| crystal | space group | system | method | remark | result |
|---|---|---|---|---|---|
| reaction NiCp2* + O* → Ni(Cp)* + cyclo[CH(O)CHCHCHCH]* on Ni(111) | - | - | RPBE//rev-vdW-DF2 | the program warned about an electronic state; the path may rise further; a lower path, on which other bonds change too, may exist; only an estimate, as no saddle converged | Ea relative to separately adsorbed reactants 0.30 eV |
| amorphous In-Zn-O with In:Zn = 1:2 | - | Zn atom (bonded to 4 O; to 5 O without the defect; 3.29 Å from the defect) at an O vacancy holding two H (charge 0; as two H on metals; the missing O was bonded to 1 In and 3 Zn; nearest metals Zn at 1.9 Å, Zn at 2.0 Å, In at 2.1 Å, Zn at 2.7 Å and Zn at 2.9 Å) | LAK on r2SCAN geometries | such values missed their lab check; a learned potential made the glass | ⁶⁷Zn quadrupole coupling constant (C_Q) 20.2 MHz |
| polar orthorhombic (Pca21) ZrO2 with Sr on 6.25% of the cation sites and Nb on 12.5% of the cation sites | - | stress-free, one quasi-random Zr26Nb4Sr2O64 cell, uniform polarization reversal with oxygen crossing the cation planes, through Pbcm | DFT-r2SCAN | not checked against measurements | energy barrier for polarization reversal 126.7 meV per formula unit; energy of the switched state relative to the initial state, with the dopant sites unchanged 2.9 meV per formula unit; spontaneous polarization Ps (half the switched charge along c) 74.6 μC/cm2 |
| zinc-blende ZnS | F-43m, No. 216 | substitutional Nb impurity at the Zn site | DFT-HSE06 | less sure for a partly filled d or f shell; a charge may not be stable; the host's gap may be too narrow | triple donor level (+2/+3) above Ev 0.22 eV; triple donor level (+2/+3) below Ec 3.16 eV |
| Al/Al(111), single adatom at a B-type step with alternating Al and Ge edge atoms | - | - | transition-state theory on RPBE with r2SCAN+rVV10's prefactor | the same calculation in r2SCAN+rVV10 missed its lab check on barriers; the adatom is metastable, as it's lower once it enters or rearranges the surface; the added element's arrangement is assumed | hopping rate per path along the step edge, at its foot, at 25 °C 2.1e+08 s⁻¹; hopping rate per path along the step edge, at its foot, at 100 °C 1.4e+09 s⁻¹; hopping rate per path along the step edge, at its foot, at 250 °C 1.3e+10 s⁻¹; hopping rate per path along the step edge, at its foot, at 400 °C 4.4e+10 s⁻¹ |
| O vacancy with added F near the interface of amorphous Al2O3 on SnO(001) | - | within SnO, 2.7 Å from interface no. 1 | HISS | one site in one model; shallow levels aren't counted | charge state stable throughout the band gap of SnO 1 e |
| monoclinic HfO2 | P21/c | Ba on Hf's site next to Ti on Hf's site, charge -2 | DFT-r2SCAN | such values missed their lab check | O 1s XPS BE shift vs. pristine bulk in the initial-state approximation (single atom 3.4 Å from the defect centre, 4th highest in value of 4 environments at this distance) -1.25 eV; initial-state ΔBE(O 1s) w.r.t. perfect crystal (one atom at r = 3.4 Å from defect center, 3rd highest value of 4 site types at this r) -1.04 eV; initial-state O 1s core-level binding energy shift relative to the pristine crystal for an atom 3.4 Å from the defect center (2nd highest value among 4 inequivalent site types at that distance) -0.93 eV; initial-state O 1s core-level binding-energy shift relative to the perfect crystal (single atom 3.4 Å from the defect center, highest value among 4 inequivalent sites at that distance) -0.30 eV; O 1s binding energy shift relative to defect-free bulk in the initial-state approximation (single atom 3.8 Å from the defect centre) -0.18 eV; O 1s binding energy shift relative to defect-free bulk in the initial-state approximation (single atom 4.1 Å from the defect centre) -0.79 eV |
| the third transition state in the aqueous cleavage of the Si-C bond of SiF3-CH2F (a cluster model of a low-k film, as made or after a plasma) by HF2⁻ | - | 3 further explicit waters, etchant at 1 mol/L, associative path; at this point: Si-C breaks and 2 H transfers | ωB97M-V/SMD//B3LYP-D4 | - | Wiberg bond order between the central Si and the leaving C 0.32; IAO-derived charge of the silicon center 1.98 e; IAO charge on the leaving C -0.40 e |